First-principles data

[HSEsol] BiAsSe2Te, two-dimensional crystal (remark: doubtful): electron affinity = 4.93 eV
[PBE+D3] ordered In0.5Ga0.5Se, two-dimensional crystal, double layer, interlayer rotation 180°, Se at the Ga top site (remark: doubtful): electron affinity = 4.34 eV